Calculated properties

HSE06 run on CdMn2Br6 (space group C2/m), sheet, thickness of 2 layers finished: VBM depth below vacuum = 7.35 eV
HSEsol run on HfSeTe (space group P21/m), sheet, 2 layers (remark: doubtful: this k-mesh is coarse for a metal) finished: VBM depth below vacuum = 5.23 eV
HSE06 run on Ga3Al2P3Sb2 (space group R3m), (11-20) surface, 6.1 Å film finished: VBM depth below vacuum = 5.50 eV
HISS run on zinc metasilicate ilmenite(11-20) slab, 9.5 Å thick film finished: VBM depth below vacuum = 8.94 eV
HSE06+D3 run on AlAsSiS (space group P3m1), sheet, thickness of 2 layers (remark: doubtful) finished: VBM depth below vacuum = 6.24 eV
HSEsol run on RbIn4I5, (100) film, ~11 Å thick ({310} of the parent cubic lattice), outermost In replaced by Tl finished: VBM depth below vacuum = 4.86 eV
HSE06 run on MgCd3Te4 (space group Cm), (010) surface, 11.5 Å film finished: VBM depth below vacuum = 5.98 eV
r2SCAN+rVV10 run on Pb2O3 (lead sesquioxide) (space group P21/c), (001)-oriented surface, 14.4 Å thick film finished: VBM depth below vacuum = 5.69 eV